Calculated properties

formula, space group, case, functional, remark, result, experimental value
AgBiTe2 (silver bismuth telluride), "R-3m, No. 166", "substitutional I impurity at the Te site (ITe), 1 in 14", LDA, doubtful, mean density of states in a window of roughly ±0.4 eV centred on EF 0.234 states/eV per atom, -
Ge7Si4C, "Cm, No. 8", "neutral Ge-site vacancy (VGe) (site 2 of 7), 36-atom cell", HSE06, -, mean density of states in a window of roughly ±0.4 eV centred on EF 0.100 states/eV per atom, -
Fe3O4 (iron oxide), "Fd-3m, No. 227", -, PBEsol+SOC, "doubtful: the cells may be in different spin or electronic states, so their differences needn't come from the stated change", mean density of states in a window of roughly ±0.4 eV centred on EF 0.867 states/eV per atom; largest local spin magnetic moment μ_spin 3.353 μB, "ordered moment = 4 μB (powder, for Fe, 298 K, A (tetrahedral) site, room temperature uncertain)"
intermetallic La3NiIn5, "P31m, No. 157", "substitutional Tl impurity at the In site (TlIn) (9-fold site), 1 in 15", SG4, -, mean density of states in a window of roughly ±0.4 eV centred on EF 0.611 states/eV per atom, -
NbRh, P4/mmm, -, TM, -, mean density of states in a window of roughly ±0.4 eV centred on EF 0.856 states/eV per atom, -
HfPdCuGa, F-43m, -, HISS, -, mean density of states in a window of roughly ±0.4 eV centred on EF 0.249 states/eV per atom, -
intermetallic BaPt2CuGa4, "R-3m, No. 166", "neutral O interstitial defect (O(i)), 32-atom cell", HSE06, -, mean density of states in a window of roughly ±0.4 eV centred on EF 0.321 states/eV per atom, -
Pt2Si3 (platinum silicide), "P6_3/mmc, No. 194", "substitutional Rh impurity at the Pt site (RhPt), 25% Rh", LDA (VWN), -, mean density of states in a window of roughly ±0.4 eV centred on EF 0.287 states/eV per atom, -
ZrNi2Si2 (zirconium nickel silicide), "I4/mmm, No. 139", "substitutional Ir impurity at the Ni site (IrNi), 1 in 10", r2SCAN, -, mean density of states in a window of roughly ±0.4 eV centred on EF 0.543 states/eV per atom, -
intermetallic BaCa2Mg2In2, "R-3m, No. 166", "substitutional Pb impurity at the In site (PbIn), 1 in 8", r2SCAN+SOC, -, mean density of states in a window of roughly ±0.4 eV centred on EF 0.446 states/eV per atom, -
intermetallic NbNi2, "I4/mmm, No. 139", -, rSCAN, -, mean density of states in a window of roughly ±0.4 eV centred on EF 0.561 states/eV per atom, -
intermetallic MgLaZn2In, "I-4m2, No. 119", "neutral Mg-on-Zn antisite (MgZn), 25-atom cell", LDA, -, mean density of states in a window of roughly ±0.4 eV centred on EF 0.555 states/eV per atom, -
intermetallic ScHf2Al9, "P4/mmm, No. 123", "substitutional Ga impurity at the Al site (GaAl) (site 4 of 4), 1 in 36", HSE06, -, mean density of states in a window of roughly ±0.4 eV centred on EF 0.311 states/eV per atom, -
InFe2Co9N3 (indium iron cobalt nitride), "P-3m1, No. 164", -, N12, -, mean density of states in a window of roughly ±0.4 eV centred on EF 0.963 states/eV per atom; near-EF spin polarization -60.26 %; largest local spin magnetic moment μ_spin 2.984 μB, -
intermetallic Ta4RhGa, "I422, No. 97", -, r2SCAN, -, mean density of states in a window of roughly ±0.4 eV centred on EF 0.845 states/eV per atom, -
W2Ti3V3Si8 (tungsten titanium vanadium silicide), "Pmm2, No. 25", -, r2SCAN, -, mean density of states in a window of roughly ±0.4 eV centred on EF 0.533 states/eV per atom, -
Ti4V2C3N3, "P4mm, No. 99", -, PBEsol, -, mean density of states in a window of roughly ±0.4 eV centred on EF 0.416 states/eV per atom, -
intermetallic Pd2NiSn4, "R-3m, No. 166", -, rev-vdW-DF2, -, mean density of states in a window of roughly ±0.4 eV centred on EF 0.391 states/eV per atom, -
CdO, Fm-3m, "S substituting for O, 1 in 16", PBEsol, -, mean density of states in a window of roughly ±0.4 eV centred on EF 0.202 states/eV per atom, -
intermetallic Nb3Ru4Cu, "I4/mmm, No. 139", -, PBEsol, -, mean density of states in a window of roughly ±0.4 eV centred on EF 0.478 states/eV per atom, -
intermetallic LaCu3Ga4, "P4/mmm, No. 123", "neutral Ga-site vacancy (VGa), 32-atom cell", HSE06, -, mean density of states in a window of roughly ±0.4 eV centred on EF 0.372 states/eV per atom, -
LaB2 (lanthanum boride), "P6/mmm, No. 191", -, HSE06, -, mean density of states in a window of roughly ±0.4 eV centred on EF 0.392 states/eV per atom, -
ordered TaVGe0.5Si0.5, "P4mm, No. 99", "substitutional Zr impurity at the Ta site (Zr(Ta)) (next to 4 Ge and 1 Si), 1 in 8", rev-vdW-DF2, -, mean density of states in a window of roughly ±0.4 eV centred on EF 0.540 states/eV per atom, -
intermetallic Nb4VGa3, "I4/mcm, No. 140", -, HSE06, -, mean density of states in a window of roughly ±0.4 eV centred on EF 0.453 states/eV per atom, -